Simulation summary

## zincblende InP (space group F-43m), substitutional silicon on the indium site next to a phosphorus-on-indium antisite defect (Si_In–P_In), charge +2, spin 1/2, about Cs symmetry, nucleus: P with 3 P at 2.24 to 2.25 Å, part of the defect, 2.8 Å from the atom with the most spin
DD-PBE0 on HSE06 geometries results
remark: the isotropic part lacks core polarization
isotropic hfcc a(³¹P): 1511 MHz
³¹P anisotropic hyperfine coupling constant b (A∥ = a + 2b): 61.6 MHz

## tetragonal HfSiO4 (space group I41/amd), substitutional titanium on the hafnium site next to substitutional phosphorus on the silicon site (Ti_Hf–P_Si), charge -3, spin 1, about C1 symmetry, nucleus: P with 3 O at 1.56 to 1.60 Å and 1 Si at 2.33 Å, part of the defect, 2.88 Å from the atom with the most spin
DD-PBE0 on HSE06 geometries results
remark: the isotropic part lacks core polarization
isotropic hfcc a(³¹P): 0.28 MHz
³¹P anisotropic hyperfine coupling constant b (A∥ = a + 2b): 1.50 MHz

## zinc-blende GaP (space group F-43m), Pt on Ga's site, charge +1, spin 1, about Cs symmetry, nucleus: P with 1 Pt at 2.34 Å and 3 Ga at 2.38 to 2.39 Å, 2.34 Å from the atom with the most spin
PBEsol on HSE06 geometries results
remark: the ground state is unsure; the isotropic part lacks core polarization; in a test radical the isotropic part was over 25% off the all-electron value
isotropic hfcc a(³¹P): 96.7 MHz
³¹P anisotropic hyperfine coupling constant b (A∥ = a + 2b): 33.1 MHz